DFT results

At the r2SCAN+rVV10 level, CoPt (space group R3m) shows a net moment of 1.13 μB per atom. When CoPt (tetragonal, P4/mmm) is measured, the saturation moment per atom is 1.18 μB.